First-principles data

At the DFT-HSE06 level, TaCo₂Ga (#225) ((001)-plane biaxial strain: -3.6%) shows a net magnetization of 0.50 Bohr magnetons per atom. According to DFT-PBEsol, V₂Co₃Al (#123) has a net magnetization of 0.64 Bohr magnetons per atom. At the DFT-r2SCAN level, FeNi₄Ge₃ (#123) shows a net magnetization of 0.51 Bohr magnetons per atom. According to HSE03, PtNi₂ (#63) has a net magnetization of 0.74 Bohr magnetons per atom. According to r2SCAN-L, MnNi2Ga (P4/mmm) (on the lattice of MnIr2Ga) has a net magnetization of 1.20 Bohr magnetons per atom. As measured, unstrained MnNi2Ga (L21, Fm-3m) has a saturation moment per atom of 1.04 μB (spontaneous magnetisation at 4.2 or 5 K). According to DFT-HSE06, VNi2Si2 (I4/mmm) (on the lattice of TaNi2Si2) has a net magnetization of 0.22 Bohr magnetons per atom. At the DFT (LDA) level, MnSc2S2Se2 (P1) shows a net magnetization of 0.71 Bohr magnetons per atom. According to rVV10, OsHBr₆ (#12) (P = 8 GPa) has a net magnetization of 0.00 Bohr magnetons per atom. According to DFT-PBEsol, Sc₂RuCo₃ (#166) (remark: doubtful: two programs disagree under PBEsol) has a net magnetization of 0.27 Bohr magnetons per atom. According to DFT-PBEsol, CaRhMnSi₂ (#119) has a net magnetization of 0.46 Bohr magnetons per atom. According to DFT-r2SCAN, Mg₃NiO₄ (#221) has a net magnetization of 0.00 Bohr magnetons per atom. At the r2SCAN+rVV10 level, MoGaOCl₄ (#5) shows a net magnetization of 0.14 Bohr magnetons per atom. According to DFT-r2SCAN, Ruddlesden-Popper Sr₂MnO₄ (remark: not the ground state) has a net magnetization of 0.43 Bohr magnetons per atom. At the DFT-r2SCAN level, Nb6Mn4CoPd (I4/mmm) shows a net magnetization of 0.67 Bohr magnetons per atom. At the PBEsol+SOC level, Ba₂IrZnO₆ (#225) (P = 12 GPa) (remark: not the ground state) shows a net magnetization of 0.00 Bohr magnetons per atom. According to PBEsol+SOC, Cu₂SnSiO₆ (#25) (shear strain of +2.25% between the [100] and [010] directions) (remark: not the ground state) has a net magnetization of 0.20 Bohr magnetons per atom. According to PBEsol+U, Ba₂IrPdO₆ (#225) (same cell size and shape as Ba₂IrNiO₆) has a net magnetization of 0.32 Bohr magnetons per atom. At the r2SCAN+SOC level, SrMn₂Bi₂ (#164) (remark: not the ground state) shows a net magnetization of 1.97 Bohr magnetons per atom. According to r2SCAN+rVV10, BaNiBiO₆ (#149) has a net magnetization of 0.11 Bohr magnetons per atom. At the rev-vdW-DF2 level, Ta₂MnVPt₄ (#65) shows a net magnetization of 0.28 Bohr magnetons per atom. According to DFT-HSE06, MnCo₂Ge (#225) ((001)-plane biaxial strain: -4.5%) has a net magnetization of 1.33 Bohr magnetons per atom. When unstrained MnCo2Ge (L2_1, Fm-3m) is measured, the saturation moment per atom is 1.21 μB. At the DFT-PBEsol level, XA-type Mn₂FeAl (remark: doubtful) shows a net magnetization of 0.26 Bohr magnetons per atom. At the PBEsol+U level, DyMn₂GeSi (#107) (same cell size and shape as LaMn₂GeSi) (remark: doubtful: the run may have ended in a false, metastable or unconverged electronic or spin state) shows a net magnetization of 1.72 Bohr magnetons per atom. According to r2SCAN+rVV10, NbRhCo₂Ni₂ (#44) has a net magnetization of 0.73 Bohr magnetons per atom. At the DFT-PBEsol level, Hf₂RuTiO₈ (#65) shows a net magnetization of 0.17 Bohr magnetons per atom. At the DFT-r2SCAN level, LaBiFe2O6 (R32) shows a net magnetization of 1.00 Bohr magnetons per atom. According to DFT-PBEsol, MnCoSi₄ (#123) has a net magnetization of 0.01 Bohr magnetons per atom. According to DFT-r2SCAN, V₂RhSi₂ (#127) (same cell size and shape as Ti₂RhSi₂) has a net magnetization of 0.60 Bohr magnetons per atom. At the OFR2 level, NaTiFeBiO₆ (#146) shows a net magnetization of 0.31 Bohr magnetons per atom. According to PBEsol+SOC, ZrTiCl₄F₂ (#139) has a net magnetization of 0.24 Bohr magnetons per atom. According to PBE0, lanthanum orthochromite (#167) (remark: not the ground state) has a net magnetization of 0.60 Bohr magnetons per atom. At the DFT-r2SCAN level, Ba₂RuTlO₆ (#225) (remark: not the ground state) shows a net magnetization of 0.30 Bohr magnetons per atom.